At the harmonic transition-state theory on RPBE//rev-vdW-DF2 level, the reaction HI* + O* → OH* + I* on Al-terminated γ-TiAl(110) shows a log10 of the forward rate coefficient in s⁻¹ per surface site at 200 °C, for unit coverages of the reactants of 10.5, a log10 of the forward rate coefficient in s⁻¹ per surface site at 300 °C, for unit coverages of the reactants of 10.7 and a log10 of the forward rate coefficient in s⁻¹ per surface site at 400 °C, for unit coverages of the reactants of 10.9.
According to harmonic transition-state theory on RPBE//rev-vdW-DF2, the reaction Si3H8* + Cl* → SiH3SiH2SiH2* + HCl* on Sc/Si-terminated ScSi(010) (axes c < a < b) (remark: the program warned about an electronic state; freeing the products takes more than this barrier; only an estimate, as no saddle converged; a reactant or product has no intact minimum) has a log10 of the forward rate coefficient in s⁻¹ per surface site at 200 °C, for unit coverages of the reactants of -8.2, a log10 of the forward rate coefficient in s⁻¹ per surface site at 300 °C, for unit coverages of the reactants of -4.2 and a log10 of the forward rate coefficient in s⁻¹ per surface site at 400 °C, for unit coverages of the reactants of -1.4.
According to harmonic transition-state theory on rev-vdW-DF2, the reaction MoO(CH2CHCHCH2)* → Mo(CH2CHCHCH2)* + O* on Mo(110) (remark: this method missed its lab check on barriers; close to its periodic image, so may depend on the cell's size; no saddle was found on the path) has a log10 of the rate constant of the forward reaction in s⁻¹ at 200 °C of 6.1, a log10 of the rate constant of the forward reaction in s⁻¹ at 300 °C of 7.5 and a log10 of the rate constant of the forward reaction in s⁻¹ at 400 °C of 8.5.
According to harmonic transition-state theory on r2SCAN+rVV10//rev-vdW-DF2, OH* + * → H* + O* on N/Ti-terminated TiN(100), with * a surface site (remark: the same calculation in rev-vdW-DF2 missed its lab check on barriers) has a log10 of the rate constant of the forward reaction in s⁻¹ at 200 °C of 1.0, a log10 of the rate constant of the forward reaction in s⁻¹ at 300 °C of 2.9, a log10 of the rate constant of the forward reaction in s⁻¹ at 400 °C of 4.2 and a log10 k_b (s⁻¹ per site, unit coverages) at 300 °C of 6.1.
According to harmonic transition-state theory on optB88-vdW//rev-vdW-DF2, the reaction chain-C6* → CCCCC* + C* on Rh(211) (chain-C6: a chain of bare carbon atoms) (remark: the same calculation in rev-vdW-DF2 missed its lab check on barriers) has a log10 of the rate constant of the forward reaction in s⁻¹ at 200 °C of 1.5, a log10 of the rate constant of the forward reaction in s⁻¹ at 300 °C of 3.6, a log10 of the rate constant of the forward reaction in s⁻¹ at 400 °C of 5.0 and a log10 k_b (s⁻¹ per site, unit coverages) at 300 °C of 1.4.
According to harmonic transition-state theory on r2SCAN+rVV10//rev-vdW-DF2, the reaction Ti(CH3)2Cp2* → Ti(CH2)(CH3)Cp2* + H* on Si-terminated C54-TiSi2(111) (remark: the same calculation in rev-vdW-DF2 missed its lab check on barriers) has a log10 of the rate constant of the forward reaction in s⁻¹ at 200 °C of 8.0, a log10 of the rate constant of the forward reaction in s⁻¹ at 300 °C of 8.7, a log10 of the rate constant of the forward reaction in s⁻¹ at 400 °C of 9.2, a log10 k_b (s⁻¹ per site, unit coverages) at 300 °C of 3.8 and a log10 of the reactive sticking coefficient at 300 °C of -2.9.
At the harmonic transition-state theory on rev-vdW-DF2 level, *CH3C(C)CH → *CH3CC + *CH on the Si-terminated (110) facet of Mo3Si (remark: this method missed its lab check on barriers) shows a log10 of the rate constant of the forward reaction in s⁻¹ at 200 °C of -2.4, a log10 of the rate constant of the forward reaction in s⁻¹ at 300 °C of 0.4, a log10 of the rate constant of the forward reaction in s⁻¹ at 400 °C of 2.4 and a log10 k_b (s⁻¹ per site, unit coverages) at 300 °C of 8.0.
According to harmonic transition-state theory on RPBE//rev-vdW-DF2, bond cleavage in SiICH3* to yield CH3* and SiI* on the Si-terminated TiSi(210) slab (bulk cell with b < c < a) has a log10 of the rate constant of the forward reaction in s⁻¹ at 200 °C of -1.1, a log10 of the rate constant of the forward reaction in s⁻¹ at 300 °C of 1.4, a log10 of the rate constant of the forward reaction in s⁻¹ at 400 °C of 3.1 and a log10 k_b (s⁻¹ per site, unit coverages) at 300 °C of 9.7.
According to harmonic transition-state theory on RPBE//rev-vdW-DF2, the dissociation of adsorbed cyclo[CH(SiCl2)CHCHCHCH] into adsorbed Cp and SiCl2 on the Si-terminated (112) surface of tetragonal MoSi2 (remark: the surface itself rearranges) has a log10 of the rate constant of the forward reaction in s⁻¹ at 200 °C of 2.3, a log10 of the rate constant of the forward reaction in s⁻¹ at 300 °C of 4.4, a log10 of the rate constant of the forward reaction in s⁻¹ at 400 °C of 5.8 and a log10 k_b (s⁻¹ per site, unit coverages) at 300 °C of 5.6.
At the harmonic transition-state theory on rev-vdW-DF2 level, the reaction cyclo[CCHCHCHCHCHCHCH]* → CHCHCHCHCCHCHCH* on Al-terminated θ-CuAl2(001) (remark: this method missed its lab check on barriers; the surface itself rearranges) shows a log10 of the rate constant of the forward reaction in s⁻¹ at 200 °C of 0.4, a log10 of the rate constant of the forward reaction in s⁻¹ at 300 °C of 2.5, a log10 of the rate constant of the forward reaction in s⁻¹ at 400 °C of 4.0 and a log10 k_r (s⁻¹) for the reverse reaction at 300 °C of -0.2.
According to harmonic transition-state theory on rev-vdW-DF2, the splitting of surface-bound CH2NH2 into surface-bound CH2 and NH2 on the nitrogen-terminated (10-11) face of the epsilon phase of TaN (remark: this method missed its lab check on barriers) has a log10 of the rate constant of the forward reaction in s⁻¹ at 200 °C of 3.6, a log10 of the rate constant of the forward reaction in s⁻¹ at 300 °C of 5.4, a log10 of the rate constant of the forward reaction in s⁻¹ at 400 °C of 6.6 and a log10 k_b (s⁻¹ per site, unit coverages) at 300 °C of -7.5.
According to harmonic transition-state theory on rev-vdW-DF2, the reaction cyclo[C(CH2CH3)(Si)CHCHCHCH]* → (EtCp)* + Si* on Ni/Si-terminated NiSi(010) (axes b < a < c) (remark: this method missed its lab check on barriers) has a log10 of the rate constant of the forward reaction in s⁻¹ at 200 °C of 8.2, a log10 of the rate constant of the forward reaction in s⁻¹ at 300 °C of 9.1, a log10 of the rate constant of the forward reaction in s⁻¹ at 400 °C of 9.8 and a log10 k_b (s⁻¹ per site, unit coverages) at 300 °C of 5.1.
According to harmonic transition-state theory on rev-vdW-DF2, the surface reaction CHC(C)C_ads → CHCC_ads + C_ads over Ru(10-15) (remark: this method missed its lab check on barriers) has a log10 of the rate constant of the forward reaction in s⁻¹ at 200 °C of 7.3, a log10 of the rate constant of the forward reaction in s⁻¹ at 300 °C of 8.3, a log10 of the rate constant of the forward reaction in s⁻¹ at 400 °C of 9.1 and a log10 k_b (s⁻¹ per site, unit coverages) at 300 °C of -2.6.
At the harmonic transition-state theory on rev-vdW-DF2 level, loss of one O atom from adsorbed HCO to the surface, forming CH* and O*, on Si-terminated TaSi2(10-12) (remark: this method missed its lab check on barriers) shows a log10 of the rate constant of the forward reaction in s⁻¹ at 200 °C of 10.6, a log10 of the rate constant of the forward reaction in s⁻¹ at 300 °C of 11.1 and a log10 of the rate constant of the forward reaction in s⁻¹ at 400 °C of 11.4.
At the harmonic transition-state theory on r2SCAN+rVV10//rev-vdW-DF2 level, the reaction Al(CH3)2Cl* + TiI4* → Al(CH3)2ClI* + TiI3* on Al-terminated Al3Ti(110) (remark: the same calculation in rev-vdW-DF2 missed its lab check on barriers; an adsorbate has partly split; may include the slab's own magnetism; close to its periodic image, so may depend on the cell's size; only an estimate, as no saddle converged) shows a log10 of the forward rate coefficient in s⁻¹ per surface site at 200 °C, for unit coverages of the reactants of 11.5, a log10 of the forward rate coefficient in s⁻¹ per surface site at 300 °C, for unit coverages of the reactants of 11.6 and a log10 of the forward rate coefficient in s⁻¹ per surface site at 400 °C, for unit coverages of the reactants of 11.6.
At the harmonic transition-state theory on rev-vdW-DF2 level, MoNI* decomposition to MoN* + I* over Mo/N-terminated β-Mo2N(001) (remark: this method missed its lab check on barriers) shows a log10 of the rate constant of the forward reaction in s⁻¹ at 200 °C of 10.1, a log10 of the rate constant of the forward reaction in s⁻¹ at 300 °C of 10.5, a log10 of the rate constant of the forward reaction in s⁻¹ at 400 °C of 10.8 and a log10 k_b (s⁻¹ per site, unit coverages) at 300 °C of 11.3.
According to harmonic transition-state theory on RPBE//rev-vdW-DF2, Al(CH3)3Cl* → Al(CH3)2Cl* + CH3* on Al/Sc-terminated Al3Sc(111) (remark: an adsorbate has partly split) has a log10 of the rate constant of the forward reaction in s⁻¹ at 200 °C of 5.7, a log10 of the rate constant of the forward reaction in s⁻¹ at 300 °C of 6.8 and a log10 of the rate constant of the forward reaction in s⁻¹ at 400 °C of 7.5.
At the harmonic transition-state theory on RPBE//rev-vdW-DF2 level, the reaction Si2H6* + Br* → SiH3SiH2* + HBr* on Si-terminated NbSi2(10-12) shows a log10 of the forward rate coefficient in s⁻¹ per surface site at 200 °C, for unit coverages of the reactants of -1.0, a log10 of the forward rate coefficient in s⁻¹ per surface site at 300 °C, for unit coverages of the reactants of 1.6, a log10 of the forward rate coefficient in s⁻¹ per surface site at 400 °C, for unit coverages of the reactants of 3.5 and a log10 k_b (s⁻¹ per site, unit coverages) at 300 °C of 7.4.
According to harmonic transition-state theory on rev-vdW-DF2, the reaction Hdmap* → dmap* + H* on Ni-terminated δ-Ni2Si(100) (axes b < a < c) (Hdmap: 1-dimethylamino-2-propanol, dmap: 1-dimethylamino-2-propoxide) (remark: this method missed its lab check on barriers) has a log10 of the rate constant of the forward reaction in s⁻¹ at 200 °C of 5.3, a log10 of the rate constant of the forward reaction in s⁻¹ at 300 °C of 6.6, a log10 of the rate constant of the forward reaction in s⁻¹ at 400 °C of 7.5, a log10 k_b (s⁻¹ per site, unit coverages) at 300 °C of 2.4 and a log10 of the reactive sticking coefficient at 300 °C of 0.0.
At the harmonic transition-state theory on rev-vdW-DF2 level, the reaction EtCpH* → (EtCp)* + H* on Si-terminated NiSi2(111) (EtCpH: 1-ethylcyclopentadiene) (remark: this method missed its lab check on barriers) shows a log10 of the rate constant of the forward reaction in s⁻¹ at 200 °C of 4.3, a log10 of the rate constant of the forward reaction in s⁻¹ at 300 °C of 6.1, a log10 of the rate constant of the forward reaction in s⁻¹ at 400 °C of 7.3, a log10 k_b (s⁻¹ per site, unit coverages) at 300 °C of 5.9 and a log10 of the reactive sticking coefficient at 300 °C of -0.6.
At the harmonic transition-state theory on rev-vdW-DF2 level, the reaction CoH(PF3)2* → CoH(PF3)* + PF3* on Co(0001) (remark: this method missed its lab check on barriers; an earlier saddle may be higher; the saddle is mainly another motion than the bond's breaking) shows a log10 of the rate constant of the forward reaction in s⁻¹ at 200 °C of 9.1, a log10 of the rate constant of the forward reaction in s⁻¹ at 300 °C of 9.8 and a log10 of the rate constant of the forward reaction in s⁻¹ at 400 °C of 10.3.
At the harmonic transition-state theory on optB88-vdW//rev-vdW-DF2 level, the reaction Ru(CH3NC(CH3)NCH2)(Me-amd)* → Ru(Me-amd)* + CH3NC(CH3)NCH2* on Al-terminated RuAl(100) (Me-amd: N,N'-dimethylacetamidinate) (remark: the same calculation in rev-vdW-DF2 missed its lab check on barriers; the barrier may be far too high, as the path may not begin at the reactant's lowest pose) shows a log10 of the rate constant of the forward reaction in s⁻¹ at 200 °C of 0.1, a log10 of the rate constant of the forward reaction in s⁻¹ at 300 °C of 2.5, a log10 of the rate constant of the forward reaction in s⁻¹ at 400 °C of 4.2 and a log10 k_b (s⁻¹ per site, unit coverages) at 300 °C of 4.7.
At the harmonic transition-state theory on optB88-vdW//rev-vdW-DF2 level, the reaction Al(C2H5)(dmap)* → Al(dmap)* + C2H5* on Al/Ni-terminated NiAl(110) (dmap: 1-dimethylamino-2-propoxide) (remark: the same calculation in rev-vdW-DF2 missed its lab check on barriers) shows a log10 of the rate constant of the forward reaction in s⁻¹ at 200 °C of 1.6, a log10 of the rate constant of the forward reaction in s⁻¹ at 300 °C of 3.5, a log10 of the rate constant of the forward reaction in s⁻¹ at 400 °C of 4.9 and a log10 k_b (s⁻¹ per site, unit coverages) at 300 °C of 9.9.
At the harmonic transition-state theory on RPBE//rev-vdW-DF2 level, the reaction SiHN(C(CH3)(NCH(CH3)2))(CH(CH3)2)* → iPr-amd* + SiH* on Cu(111) (iPr-amd: N,N'-diisopropylacetamidinate) shows a log10 of the rate constant of the forward reaction in s⁻¹ at 200 °C of 2.3, a log10 of the rate constant of the forward reaction in s⁻¹ at 300 °C of 4.1, a log10 of the rate constant of the forward reaction in s⁻¹ at 400 °C of 5.4 and a log10 k_b (s⁻¹ per site, unit coverages) at 300 °C of 8.4.